When tungsten triselenide (WSe3) (P1, #1) is calculated with r2SCAN+rVV10, the formation enthalpy is -0.43 eV atom⁻¹.
We ran r2SCAN+rVV10 on AsTeCl (P6_3mc, #186) and found that its computed Eg is 1.40 eV.
We ran r2SCAN+rVV10 on RbBC7 (Ama2, #40) and found that its volume is 13.7 Å³/atom.
When GeSi2O2 (C2, #5) is calculated with r²SCAN, the ρ is 3.13 g/cc, the energy relative to competing phases is 65 meV/atom and the cohesion energy is 5.53 eV atom⁻¹.
When Li3GaP2 (Cmce, #64) is calculated with DD-RSH-CAM with spin-orbit coupling, the computed excess of the smallest direct bandgap over the fundamental bandgap at the DD-RSH-CAM level is 0.00 eV.
When Sb2Te2S (R-3m, #166) is calculated with HSE06 with spin-orbit coupling, the momentum-space separation Δk of the Weyl nodes nearest the Fermi energy from HSE06 is 0.00 Å⁻¹ and the base-10 logarithm of the electron carrier concentration per cubic centimeter at 300 K, calculated with the HSE06 hybrid functional is 16.9.
We ran r²SCAN on the (0001) surface of MgTcO3 (R3c) (remark: may be polar) and found that its surface energy per unit area is 1.90 J/m^2.
When Zn4HfN4 (C2/c, #15) is calculated with r2SCAN+rVV10, the ρ is 7.11 g/cc, the energy relative to competing phases is 24 meV/atom and the cohesion energy is 4.18 eV atom⁻¹.
When Mn5SiB2 (I4/mcm, #140) is calculated with r²SCAN, the formation enthalpy is -0.35 eV atom⁻¹.
We ran r²SCAN on FeSiN2 (Pna2_1, #33) and found that its B0 is 205 GPa.
When Nb5Ru4B (Pm, #6) is calculated with r²SCAN, the formation enthalpy is -0.38 eV atom⁻¹.
When Sb2Se3 (P31m) is calculated with optB86b-vdW, the ρ is 4.89 g/cc and the energy relative to competing phases is 113 meV/atom. When Sb2Se3 (Pnma) is measured, the density is 5.81 g/cm³ (300 K).